GGA-PBEsol run on Ba2Bi2O2Se3 (C2/m), (010) slab, 4.2 Å film finished: calculated VBM–CBM gap = 2.3 eV
GGA-PBE run on CdO7V2Zn (C2) finished: electron band mass = 1.84 m_0